DFT-PBEsol gives the band of the rock of NH2 bonded to Si (mixed with the rock of CH3 bonded to Si; 2 modes per cell) at the reacting site after the step N-H* + SiMe3(NMe2) → N-SiMe3* + HNMe2 on Si(100)-(2×1), with one NH2 and one H on each dimer, and every NH2 on the same side of the row (1.2 nm² cell) (remark: not checked against measurements; the product may have lower forms; rough, from few k-points) an infrared intensity (per cell, summed over both in-plane directions) of 23 km/mol.
DFT-r2SCAN predicts that an O atom (bonded to 1 In and 2 Ga at 1.85 to 2.16 Å) in amorphous InGaZnO4 of low density (5.53 g/cm³) (defect-free, quenched sample 2) (remark: such values missed their lab check; a learned potential made the glass) has a quadrupole coupling C_Q of ¹⁷O of 4.16 MHz and a field-gradient asymmetry η of 0.65.
r2SCAN-D4//ωB97X-D3(BJ) predicts that the gas-phase insertion MoH2Cp2 + SiCl2 → MoH(SiHCl2)Cp2 (remark: the same calculation in ωB97M-V missed its lab check on transition metals' reaction enthalpies) has a reaction enthalpy at 298 K of -218.5 kJ/mol.
rev-vdW-DF2 predicts that free-standing 2H-phase WSe2 monolayer with one Se atom replaced by CH (remark: a shallow level, mostly set by the cell's size; depends on the cell's size; such values missed their lab check) has a transition level above valence band (0/-1) of 0.42 eV, a transition level below conduction band (0/-1) of 1.18 eV and a transition level relative to the vacuum level (0/-1) of -4.90 eV.
r2SCAN+rVV10 gives a Cl atom (bonded to 3 In of the surface) of reacted MoO2Cl2 (split into ClMoO2 (on In and O) and Cl (on In)) on bare bixbyite In2O3(111) (coverage 0.56 per nm²) (remark: other products may be lower) a shortest bond length Cl-In (to the surface) of 2.59 Å, a longest bond length Cl-In (to the surface) of 2.81 Å and a height above the adsorbate-free surface's top heavy atom of 0.7 Å.
r2SCAN+rVV10//rev-vdW-DF2 gives the reaction SiN(C(CH3)(NCH3))(CH3)* → Me-amd* + Si* on Ru/Si-terminated CsCl-type RuSi(110) (Me-amd: N,N'-dimethylacetamidinate) (remark: the same calculation in rev-vdW-DF2 missed its lab check; the barrier may be far too high, as the path may not begin at the reactant's lowest pose) an activation barrier from the adsorbed reactant of 0.46 eV.
ωB97X-D3(BJ) predicts that gaseous Mo(O)H2⁺ (doublet, cation of: dihydridooxomolybdenum) has a Hirshfeld charge on the Mo atom of 1.15 e, a Hirshfeld charge on the O atom of -0.13 e, a Hirshfeld charge on each H atom of -0.01 e, a Hirshfeld spin population on the Mo atom of 1.01, a Hirshfeld spin population on the O atom of -0.04 and a Hirshfeld spin population on each H atom of 0.02.
HSE06 ΔSCF on r2SCAN+rVV10 geometries predicts that a surface O atom (bonded to H and Al, and to W of the adsorbate; 0.6 Å below the adsorbate-free surface's top heavy atom) beside reacted W(NtBu)2(NMe2)2 (turned into C12H31N4W (with H from the slab, on O)) on amorphous Al2O3 with a surface OH density of 7.2 nm⁻² (adsorbate coverage of 0.45 per nm²) (remark: its lab check passed, but had no case like this; one small patch, and a learned potential made the glass; the surface is metastable, as it has a lower form; other products may be lower) has a core-level O 1s binding energy (from the vacuum level of the adsorbate-free surface, calibrated to one measured line) of 537.15 eV and a core-level O 1s binding-energy shift (relative to the substrate's own line) of 1.15 eV.